DFT results

cesium sodium copper sulfide CsNa2CuS2 [I4/mmm]
functional: r2SCAN+rVV10 shifted to the HSE06 gap
refractive index at long wavelengths: 1.89
electronic permittivity: 3.59
refractive index at 589 nm: 1.96
birefringence at long wavelengths: 0.130
birefringence at 589 nm: 0.149
Abbe number: 18

potassium calcium uranium sulfide K2CaUS4 [P2/m]
functional: r2SCAN+rVV10 shifted to the HSE06 gap
refractive index at long wavelengths: 2.06
electronic permittivity: 4.26
refractive index at 589 nm: 2.15
birefringence at long wavelengths: 0.160
birefringence at 589 nm: 0.235
onset of direct absorption at 1 per μm: 2.83 eV

Nb2SbO7F [Cmmm]
functional: r2SCAN shifted to the HSE06 gap
refractive index at long wavelengths: 2.18
electronic permittivity: 4.74
refractive index at 589 nm: 2.25
birefringence at long wavelengths: 0.346
birefringence at 589 nm: 0.416
Abbe number: 20

calcium indium gallium sulfide Ca2InGaS5 [Cmc2_1]
functional: r2SCAN shifted to the HSE06 gap
refractive index at long wavelengths: 2.39
electronic permittivity: 5.73
refractive index at 589 nm: 2.52
birefringence at long wavelengths: 0.055
birefringence at 589 nm: 0.072
Abbe number: 15

Ca(N3)2·2H2O [P2_1/c]
functional: r2SCAN+rVV10 shifted to the HSE06 gap
refractive index at long wavelengths: 1.82
electronic permittivity: 3.32
refractive index at 589 nm: 1.86
birefringence at long wavelengths: 0.752
birefringence at 589 nm: 0.820
onset of direct absorption at 1 per μm: 5.75 eV

ordered RhTeBr0.5Cl0.5 [Cm]
functional: r2SCAN+rVV10 shifted to the HSE06 gap
refractive index at long wavelengths: 3.22
electronic permittivity: 10.3
refractive index at 589 nm: 4.27
birefringence at long wavelengths: 0.489
birefringence at 589 nm: 1.267
onset of direct absorption at 1 per μm: 1.71 eV

FeVO4-I
functional: r2SCAN+U shifted to the HSE06 gap
refractive index at long wavelengths: 2.16
electronic permittivity: 4.66
refractive index at 589 nm: 2.26
birefringence at long wavelengths: 0.082
birefringence at 589 nm: 0.090
Abbe number: 15

TlLaBr4 [C2/c]
functional: r2SCAN+rVV10 shifted to the HSE06 gap
refractive index at long wavelengths: 1.87
electronic permittivity: 3.49
refractive index at 589 nm: 1.92
birefringence at long wavelengths: 0.080
birefringence at 589 nm: 0.090
Abbe number: 24